Calculated properties

InFeIr2 [Fm-3m, cubic] was studied in MACE-MPA-0 (machine-learned potential), where its average volume per atom equals 15.6 Å³ per atom.

Within PET-MAD-S 1.6 (machine-learned potential), Pd2CuSn [Pmma, orthorhombic] is found to have an average volume per atom of 15.5 Å³ per atom.

BaSrAl2F10 [C2, monoclinic] was studied in HSE06, where its average volume per atom equals 15.6 Å³ per atom.

Within PBEsol, K2PbF2I4 [I4/mmm, tetragonal] is found to have an average volume per atom of 34.1 Å³ per atom.